First-principles data

## atomic H adsorbed on Co/Si-terminated CoSi(100) precovered with 15.4 H per nm², 1.17 nm² cell
rev-vdW-DF2 results
closest H(ads)–Co(surf) contact: 1.70 Å
closest H(ads)–Si(surf) contact: 1.90 Å